Computed values

According to DD-RSH-CAM, Hf substituting for Zr in K2Li2ZrTe4 [C2] (1 in 4) has a computed widest gap near the Fermi level of 2.995 eV and a computed gap between filled and empty levels of 2.995 eV.
According to GGA-PBEsol, S-site As (next to 2 Hg, 1 Mg and 1 Zn) in Mg2Hg2ZnS5 [Cm] (1 of 15 replaced) has a computed widest gap near the Fermi level of 0.869 eV and a computed gap between filled and empty levels of 0.000 eV.
At the HSE level, Ga3Al3PSb5 [Pmm2] shows a computed widest gap near the Fermi level of 1.067 eV and a computed gap between filled and empty levels of 1.067 eV.
At the HSE12s level, O-site N in La4MnOS6 [P63mc] (1 of 4 replaced) (remark: not the ground state) shows a computed widest gap near the Fermi level of 3.254 eV, a computed gap between filled and empty levels of 0.000 eV, a net spin moment of the cell of 19 μB and a largest spin moment on one atom of 4.601 μB.